## HfO2 (Pca21), interstitial H, charge 0, spin 1/2, about C1 symmetry
hybrid DFT (HSE06) results
remark: this charge is never the stable one; the electron may be partly the host's own
combined contribution of all hydrogen atoms to the net spin magnetisation: 0.28 electrons
combined contribution of all hafnium atoms to the net spin magnetisation: 0.39 electrons
combined contribution of all oxygen atoms to the net spin magnetisation: 0.33 electrons